Calculated properties

Compound, System, Method, Remark, "Arrhenius activation energy at 400 °C, relative to the adsorbed state [eV]", "log10 of the first-order rate constant for reaction of the adsorbed species, in s⁻¹, at 400 °C", log10 of the rate constant of the reverse reaction in s⁻¹ at 400 °C, log10 of the reactive sticking coefficient at 400 °C
"methylated amorphous SiO2 (a model of SiOCH), with 2.8 Si-CH3 and 1.4 OH per nm²", "reaction O-H* + MoO2Cl2 → O-MoO2Cl* + HCl at a full inhibitor layer of acetylacetone (enol) (bound by Hacac + OH* → C5H7O2* + H2O; 0.7 per nm²), 1.45 nm² cell, gas at 10 Pa", transition-state theory on ωB97M-V//r2SCAN+rVV10, not checked against measurements; one patch of a glass that a learned potential made; the slab may have a lower form; with estimated vibrations, 1.87, -1.7, 4.7, -15.4